Calculated properties

| Crystal | System | Functional | Remark | Smallest-magnitude principal value of the ²⁵Mg hyperfine tensor [MHz] | Principal value of A(²⁵Mg) with the second-largest magnitude [MHz] | Largest-magnitude principal value of the ²⁵Mg hyperfine tensor [MHz] |
|---|---|---|---|---|---|---|
| rocksalt magnesium oxide | pair made of aluminum incorporated on the magnesium sublattice and hydrogen at an interstitial site, charge +1, spin 1/2, about Cs symmetry, nucleus: Mg with 1 H at 1.91 Å and 6 O at 2.08 to 2.18 Å, 1.91 Å from the atom with the most spin | HSE06 | this charge is never the stable one; the isotropic part lacks core polarization | 2.35 | 3.81 | 3.82 |